crystal  symmetry  system  theory  result  experiment
B2 MgAg  Pm-3m  -  PBEsol  D(E) averaged from about 0.2 eV below to about 0.2 eV above E_F 0.279 states/eV per atom; Fermi-surface average of v_F 12.71 10⁵ m/s; shear modulus (VRH average) 31.88 GPa; VRH Young's modulus 83.53 GPa; elastic constant C11 91.17 GPa; elastic constant C12 64.39 GPa  C11 = 85 GPa, C12 = 56 GPa (B2, single crystal, 298 K)
rhombohedral InAlO₃  R32  under uniaxial strain of +1.5% in the [0001] direction  PBEsol  static relative permittivity 13.1  -
Cu2SnS3  Cm  Cm order  PET-OMAD-S (machine-learned potential)  bulk modulus B 71 GPa  -
rhombohedral Cd₄ZnTe₅  R3m  -  PET-MAD-S 1.6 (machine-learned potential)  elastic constant C44 10.87 GPa; VRH Poisson's ratio 0.346; polycrystalline longitudinal elastic wave velocity v_l 3.179 km/s; polycrystalline shear wave velocity 1.541 km/s; Θ_D (elastic) 159.5 K  -
orthorhombic Si₃GeO₈  Pmmm  under uniaxial strain of +1% in the [100] direction  rigid-ion Morse (force field)  atomic volume 8.6 Å³ per atom  -
monoclinic W₂Mo₂SeTe₇  Pm  -  r²SCAN+rVV10  a 6.228 Å; length of lattice vector b 3.472 Å; c lattice constant 14.16 Å; D_calc 8.306 g cm⁻³; average nearest-neighbor distance 2.715 Å; conventional-cell β 91.33 °  -
orthorhombic TaSbO₅  Amm2  -  MACE-MPA-0+D3(BJ) (machine-learned potential)  atomic volume 14.1 Å³ per atom  -
cubic TaCo₂  Fd3̄m  -  PBEsol  D_calc 13.57 g cm⁻³; average nearest-neighbor distance 2.482 Å; a 6.638 Å; Ta-site bond length averaged over the 16 nearest neighbours 2.782 Å  a = 6.732 Å (MgCu2 type (C15)); TaCo2 (α, MgZn2 type, P63/mmc): density = 12.73 g/cm³ (X-ray density, X-ray diffraction)